Calculated properties

TiV2 in I4/mmm, (110) surface, 4.3 Å film
functional: DFT-PBEsol
surface energy σ: 2.3 J/m^2

Ruddlesden-Popper Sr$_2$TiO$_4$ in I4/mmm, No. 139, (100)-oriented surface, film 9.7 angstroms in thickness
functional: DFT-r2SCAN
surface energy σ: 1.2 J/m^2

CdZn$_2$S$_2$Te in P3m1, No. 156, (11$\bar{2}$0)-oriented surface, film 4.1 angstroms in thickness
functional: SG4
remark: doubtful: it includes the strain energy of another functional's geometry
surface energy σ: 0.2 J/m^2

Mg$_2$YAs$_2$ in P$\bar{3}$m1, No. 164, (10$\bar{1}$1)-oriented surface, film 13.1 angstroms in thickness
functional: PET-MAD-S 1.6 (machine-learned potential)
surface energy σ: 0.7 J/m^2

NiCu$_3$ in Pmmn, No. 59, (001)-oriented surface, film 8.6 angstroms in thickness
functional: MACE-MPA-0 (machine-learned potential)
surface energy σ: 1.4 J/m^2

Ti$_5$NbZn$_6$ in Immm, No. 71, (001)-oriented surface, film 5.9 angstroms in thickness
functional: DFT-PBEsol
surface energy σ: 1.9 J/m^2

Hg2As3Br in C2/c, (010) surface, 9.3 Å film
functional: DFT (LDA)
remark: doubtful: it includes the strain energy of another functional's geometry
surface energy σ: 0.8 J/m^2

SrLa$_4$Se$_5$ in I4/mmm, No. 139, (110)-oriented surface, film 12.1 angstroms in thickness
functional: r2SCAN+D3(BJ)
remark: doubtful: it includes the strain energy of another functional's geometry
surface energy σ: 0.7 J/m^2

Ta8Co in I4/mmm, (110) surface, 20.3 Å film
functional: DFT-HSE06
remark: doubtful: it includes the strain energy of another functional's geometry
surface energy σ: 2.7 J/m^2

La$_3$BiSe$_2$ in P$\bar{3}$m1, No. 164, (10$\bar{1}$0)-oriented surface, film 11.4 angstroms in thickness
functional: DFT-PBEsol
surface energy σ: 1.1 J/m^2

WPt$_2$ in Cmcm, No. 63, (001)-oriented surface, film 6.8 angstroms in thickness
functional: DFT-HSE06
remark: doubtful: it includes the strain energy of another functional's geometry
surface energy σ: 2.2 J/m^2

La2Pd2In in P4/mbm, (100) surface, 11.7 Å film
functional: DFT-HSE06
remark: doubtful: it includes the strain energy of another functional's geometry
surface energy σ: 1.2 J/m^2

VRh in Cmmm, No. 65, (100)-oriented surface, film 11.5 angstroms in thickness
functional: HISS
remark: doubtful: it includes the strain energy of another functional's geometry
surface energy σ: 3.4 J/m^2

ordered Rb<sub>0.5</sub>K<sub>1.5</sub>NaAs(11-20) slab in P3m1, film thickness 8.0 Å
functional: DFT-r2SCAN
surface energy σ: 0.3 J/m^2

TiNi$_4$Al$_5$ in P4/mmm, No. 123, (101)-oriented surface, film 11.2 angstroms in thickness
functional: MACE-MPA-0 (machine-learned potential)
surface energy σ: 2.2 J/m^2

KScS$_2$ in R$\bar{3}$m, No. 166, (11$\bar{2}$0)-oriented surface, film 9.5 angstroms in thickness
functional: DFT-HSE06
surface energy σ: 0.6 J/m^2